compound & space group & system & theory & remark & result \\
\hline
ordered In0.4Ga0.6P0.2As0.8 & #8 & - & WC & - & calculated E_LUMO − E_HOMO 0.172 eV \\
Sc3ZnN & #74 & point defect Mo_Sc (13-fold site), 16.7% Mo substitution & DFT-PBEsol & - & calculated E_LUMO − E_HOMO 0.000 eV \\
KAuH3 & #139 & point defect Zn_Au (4-fold site), 1 of 8 replaced & DFT-PBEsol & - & calculated E_LUMO − E_HOMO 0.000 eV \\
K5CoSeO2 & #123 & - & hybrid DFT (HSE06) & - & calculated E_LUMO − E_HOMO 2.186 eV; maximum local spin moment 1.857 μB \\
In6GaPAs6 & R3m & - & AM05 & - & calculated E_LUMO − E_HOMO 0.000 eV \\
wurtz-stannite Cu2CdSiS4 & - & point defect Fe_Cu, 1 of 8 replaced & hybrid DFT (HSE06) & - & calculated E_LUMO − E_HOMO 1.295 eV; total spin magnetic moment of the cell 3 μB; maximum local spin moment 2.712 μB \\
Ga16P2GeAs11Sb2 & #1 & - & PBEsol+D3(BJ) & - & calculated E_LUMO − E_HOMO 0.000 eV \\
AsP3 & #8 & point defect Sn_As, 1 of 12 replaced & HSE06+D3(BJ) & - & calculated E_LUMO − E_HOMO 0.000 eV \\
Sr2ScRuO6 & #148 & point defect Sc_Sr^×, 30-atom simulation cell & HSEsol & not the ground state & calculated E_LUMO − E_HOMO 0.000 eV; total spin magnetic moment of the cell 8 μB; maximum local spin moment 1.708 μB \\
CaGa4O7 & C2/c & Cu substituting for Ga (site 2 of 2), 1 in 8 & DFT (r2SCAN) & - & calculated E_LUMO − E_HOMO 0.743 eV \\
LuHCl & - & point defect C_H in a sheet, 1 of 8 replaced & hybrid DFT (HSE06) & doubtful: the run may have ended in a false, metastable or unconverged electronic or spin state & calculated E_LUMO − E_HOMO 0.439 eV \\
Cd5ZnS5Te & P3m1 & In substituting for Cd (site 1 of 5), 1 in 20 & r2SCAN+D4 & - & calculated E_LUMO − E_HOMO 0.000 eV \\
BaTi2AlO6 & #8 & point defect F_i^×, 30-atom simulation cell & HISS & - & calculated E_LUMO − E_HOMO 2.677 eV; total spin magnetic moment of the cell 2 μB; maximum local spin moment 0.786 μB \\
kesterite-type Cu2ZnGeTe4 & - & point defect Ni_Cu (site 2 of 2), 1 of 10 replaced & r2SCAN+rVV10 & - & calculated E_LUMO − E_HOMO 0.000 eV \\
Li2VF6 & #136 & point defect Li_i^×, 36-atom simulation cell & hybrid DFT (HSE06) & - & calculated E_LUMO − E_HOMO 0.000 eV; total spin magnetic moment of the cell 5 μB; maximum local spin moment 1.051 μB \\
GeS2 & I-42d & Nb substituting for Ge, 1 in 10 & evGW@r2SCAN & - & calculated E_LUMO − E_HOMO 1.930 eV \\